Calculated properties

## BaSrTi2O6 (BST50) (R3m), Zr at the Ti position (site 1 of 2), 1 in 6
PBEsol results
a-axis length: 5.627 Å
unit-cell edge length c: 13.80 Å
⟨d_NN⟩ (dopant site, 6-fold coordination): 2.073 Å
per-atom volume change ΔV/V_0: 2.235 %

## (101)-oriented Hf4NiP surface (P4/mcc), 8.0 Å film
PBEsol results
average nearest-neighbor distance: 2.602 Å
slab thickness between the outermost nuclei: 6.482 Å
shortest interatomic distance d_min: 2.493 Å

## Sr2ScVO6 (I4/m)
PBE results
second-order elastic constant C44: 20.74 GPa
isotropic Poisson ratio (VRH): 0.352
longitudinal acoustic velocity (polycrystalline average): 6.686 km s⁻¹
isotropic aggregate V_S: 3.191 km s⁻¹
θ_D from the mean sound velocity: 460.9 K

## InGa3O6 (R3), Al substituting for Ga (site 3 of 3), 1 in 12
SevenNet-0 (machine-learned potential) results
energy of substitution: -2.77 eV

## (110)-oriented ScNbGa2 surface (P4/mmm), 4.1 Å film
PBE results
average DOS within approximately ±0.2 eV of the Fermi level: 0.833 states/eV per atom

## Sn2ZnO3 (C2/m)
r²SCAN results
theoretical energy gap: 1.61 eV

## Ti4CN3 (R-3m), neutral Ti-site vacancy (next to 3 C and 3 N), 32-atom cell, from the pure elements
optB88-vdW results
remark: doubtful: it includes the strain energy of another functional's geometry
formation enthalpy: 5.54 eV

## Cs2PtCl5F (I4mm)
PBEsol results
volume per atom: 28.6 Å^3/atom

## WSeTe (Pnma), sheet, 1 layer
HSE06@PBE results
conduction band minimum below the vacuum level: 3.10 eV

## CdZnTe2 (P3m1)
PET-OMAD-S+D3(BJ) (machine-learned potential) results
formation energy per atom: -0.27 eV/atom

## NbS2 (niobium disulfide) (P4_2/mnm), (100)-oriented surface, 6.0 Å film
LDA results
work function φ: 5.39 eV

## 3R-MoSSe, 2D slab, 2 layers
HSE06@PBE results
remark: doubtful
valence band maximum below the vacuum level: 4.63 eV